21R-carborundum
functional: PET-OMat-S (machine-learned potential)
energy relative to the P63mc structure: -1.45 meV/atom

wurtzite zinc monosulfide, started as wurtzite
functional: GGA-PBE
remark: doubtful: it includes the strain energy of another functional's geometry
energy relative to the P63mc structure: 2.24 meV/atom